Simulation summary

Task: estimate the rev-vdW-DF2 result for intralayer Ni interstitial in free-standing monolayer 2H-WSe2 (remark: the same atoms are lower as another defect; not checked against measurements).
Answer: binding energy of the free neutral atom to the sheet (positive if bound) 2.59 eV

Q: What does r2SCAN+rVV10 give for interstitial Pt inside the layer in free-standing monolayer 2H-MoS2 (remark: the same atoms are lower as another defect; not checked against measurements)?
A: The binding energy of the free neutral atom to the sheet (positive if bound) is -1.14 eV.

Q: What does r2SCAN+rVV10 give for Fe adatom on a freestanding 2H-WS2 monolayer (remark: not checked against measurements)?
A: The binding energy of the free neutral atom to the sheet (positive if bound) is 1.65 eV.